Q: What does LC-ωPBE give for Ba4BO7 (P1, no. 1) (two solute atoms near each other)?
A: The calculated gap between the highest occupied and lowest unoccupied levels is 6.383 eV.

Q: What does PBEsol give for a Ga-on-Mg substitution in La2MgO4 (Cmce, no. 64) (sublattice concentration 1/4)?
A: The calculated largest energy gap near the Fermi level is 2.327 eV and the calculated gap between the highest occupied and lowest unoccupied levels is 0.000 eV.